Within r2SCAN, a (010)-oriented surface of Cs2PdTe2 (Immm, No. 71) (12.3 Å thick film) is found to have a calculated direct band gap of 0.740 eV.

CrIr5 (Amm2, No. 38) was studied in rSCAN, where its density of states within about 0.4 eV of the Fermi energy equals 0.894 states/eV per atom.

Within vdW-DF-cx, a neutral Pt antisite on the Se site (Pt_Se) (next to 3 Pt) in SnPt2S2Se4 (C2/m, No. 12) (supercell size: 27 atoms, reference: pure elements) (remark: doubtful: it includes the strain energy of another functional's geometry) is found to have a formation enthalpy of 1.82 eV.

A (110)-oriented surface of Sr4ZnIn3 (P4/mmm, No. 123) (13.9 Å thick film) was studied in r2SCAN, where its surface energy equals 0.56 J/m^2.

Within PET-OMAD-S (machine-learned potential), BaSiSe3 (C2/m) is found to have a softest optical mode frequency at q = 0 (negative if unstable) of 27.42 cm^-1.

CoAg2Cu (Pmm2, No. 25) was studied in r2SCAN (remark: doubtful: the run may have ended in a false, metastable or unconverged electronic or spin state), where its largest atomic spin magnetic moment equals 2.061 Bohr magnetons.

A neutral In vacancy in NiAuIn4 (P4/mmm) (24-atom cell) was studied in GAM, where its density of states within about 0.4 eV of the Fermi energy equals 0.411 states/eV per atom.

Zn incorporated on the Cu sublattice (Zn_Cu) in cuprous aluminum tetrachloride (I-4, No. 82) (dopant: Zn, 20%) was studied in r²SCAN+D3(BJ) (remark: doubtful: it relaxed to a cell whose proportions differ from the given one's by over 8%), where its total magnetic moment per cell equals 1 Bohr magnetons and its largest atomic spin magnetic moment equals 0.431 Bohr magnetons.

Within PBEsol, Pt substituting for Ag in Pd5Au4Ag2 (P-1) (1 in 6) is found to have a substitution energy E_sub of 0.35 eV.

Within HSE06, a neutral S vacancy (V_S) (site 5 of 5) in Zn7S5SeTe (R3m, No. 160) (supercell size: 42 atoms, reference: pure elements) (remark: doubtful: it includes the strain energy of another functional's geometry) is found to have a formation enthalpy of 3.81 eV.

Within PBEsol, a (010)-oriented surface of Sc3Mn2PdGe3 (Amm2, No. 38) (11.3 Å thick film) (remark: not the ground state) is found to have a mean nearest-neighbour distance of 2.576 Å, a z_max − z_min of the slab's atomic positions of 10.17 Å and a shortest interatomic distance of 2.453 Å.

Within HSE06, the (010) surface of TiMo (Pmmn) (7.9 Å film) is found to have a density of states within about 0.2 eV of the Fermi energy of 0.660 states/eV per atom.

Within N12, MnNi2Ga3 (P4/mmm) is found to have a net magnetization of 0.37 μ_B/atom.

A (110)-oriented surface of Y4RuCu3 (P4/mmm, No. 123) (4.8 Å thick film) was studied in PBEsol, where its E_vac − EF equals 3.22 eV.

Chevrel phase CeMo6Se8 was studied in PBEsol, where its a-axis lattice constant equals 9.307 Å and its c-axis lattice parameter equals 11.86 Å. In the lab, it shows a = 9.49, c = 11.98 Å (rhombohedral, hexagonal axes).

A neutral As vacancy (V_As) in ordered InAs0.25Sb0.75 (Pm, No. 6) (supercell size: 32 atoms, reference: pure elements) was studied in PBEsol, where its formation enthalpy equals 2.17 eV.